First-principles data

LaScSe₂(11-20) surface (R-3m), 7.9-Å-thick slab / GGA-PBEsol / electron work function: 2.85 eV
Ta₂W₄Mo(010) surface (Cm), 9.0-Å-thick slab / vdW-DF-C09 / D(E) averaged from about 0.2 eV below to about 0.2 eV above E_F: 0.753 states/eV per atom
Ti₅GeSb₂ (C2/c), Si on the Ge site, site fraction 1/4 / r²SCAN / cell length a: 11.62 Å / b-axis lattice constant: 10.41 Å / c: 5.156 Å / ⟨d⟩ from the doped site to its 10 NNs: 2.632 Å / ΔV/V (per-atom volumes): -0.388 %
Sc₄Ni₅Zn(110) surface (P4/mmm), 6.6-Å-thick slab / r²SCAN / electron work function: 3.84 eV
Sr₃Fe₂SnO₉ (P-3m1) / GGA-PBEsol / elastic modulus C13: 69.19 GPa / elastic modulus C33: 248.3 GPa / elastic modulus C44: 82.99 GPa / maximum local spin moment: 2.883 μ_B / ν (Hill average): 0.231 / polycrystalline P-wave velocity: 6.352 km/s
BaCaPb(001) surface (P4/nmm), 8.4-Å-thick slab / r²SCAN / surface formation energy: 0.38 J m-2
Ta₄Nb₅(10-10) surface (P-3m1), 4.0-Å-thick slab / r2SCAN+SOC (remark: doubtful: it includes the strain energy of another functional's geometry) / surface formation energy: 2.64 J m-2
La₂AgCu₃As₄ (P-4m2), neutral As vacancy defect (site 3 of 3), 30-atom simulation cell, with respect to the elemental phases / r²SCAN / formation energy E_f: 2.36 eV